First-principles data

| compound | space group | system | theory | remark | calculated energy band gap [eV] | experimental value |
|---|---|---|---|---|---|---|
| CaHgO2 | C2/m | - | hybrid DFT (HSE06) | - | 3.90 | - |
| Ga4AlSb5 | I-4m2 | - | HISS | - | 1.25 | Al0.2Ga0.8Sb (alloy, F-43m): band gap 0.94 eV (300 K, cast ingot, p-type 8.6e17 to 2.8e18 cm-3, optical) |
| La2Y4Sn3O2 | I4/mmm | (101) surface, 4.6 Å film | hybrid DFT (HSE06) | - | 0.00 | - |
| (100) LaIrPtSi2 surface | P4/nmm | 8.4 Å thick layer | N12-SX | - | 0.00 | - |
| ScBi2Se2S2Cl | Cm | - | hybrid DFT (HSE06) | - | 2.11 | - |
| Ga2SiO | Fdd2 | - | hybrid DFT (HSE06) | - | 0.41 | - |
| PuSF | P4/nmm | - | DFT (PBEsol) | doubtful | 0.00 | - |
| Al2S2Se | C2/m | freestanding sheet, N = 2 layers | DFT (LDA) | - | 2.08 | - |
| Co5Pd | P-3m1 | (11-20) surface, 7.6 Å film | HISS | - | 0.00 | - |
| (110) HgTl surface | Pm-3m | 13.3 Å thick layer | SG4 | - | 0.00 | - |
| Mg2CdZnO4 | Cm | - | hybrid DFT (HSE06) | - | 2.77 | - |
| Zr2Rh2InGa | Amm2 | - | LAK | - | 0.00 | - |